Simulation summary

Task: estimate the transition-state theory on HSE06-D3(BJ)//r2SCAN+rVV10 result for the reaction O-H* + HfCp(NMe2)3 → O-Hf(NMe2)3* + CpH (HfCp(NMe2)3 = (cyclopentadienyl)tris(dimethylamido)hafnium) on amorphous SiO2 with 4.1 OH/nm² (1.45 nm² surface unit cell, gas-phase pressure of 10 Pa) (remark: r2SCAN+rVV10 missed its lab check on sticking probabilities; a lower path may exist; one patch of a glass that a learned potential made; the slab has a lower form; with estimated vibrations).
Answer: lg(k/s⁻¹) for the reaction starting from the adsorbed state, 250 °C -4.3

Task: estimate the transition-state theory on optB88-vdW//r2SCAN+rVV10 result for the reaction [C5H7O2]* + Ru(EtCp)2 → EtCp* + [C5H7O2]Ru(EtCp) (Ru(EtCp)2 = bis(ethylcyclopentadienyl)ruthenium) at a full inhibitor layer of acetylacetone (enol) (bound by Hacac + NH2* → C5H7O2* + NH3; 3.4 per nm²) on NH2/NH-terminated amorphous Si3N4 (4.3 NH2/nm², 4.3 NH/nm²) (1.16 nm² surface unit cell, gas-phase pressure of 10 Pa) (remark: not checked against measurements; from a constrained structure, not a true saddle; its edge-sharing tetrahedra may be unusually reactive; one patch of a glass that a learned potential made; the slab has a lower form; with estimated vibrations).
Answer: lg(k/s⁻¹) for the reaction starting from the adsorbed state, 250 °C -59.0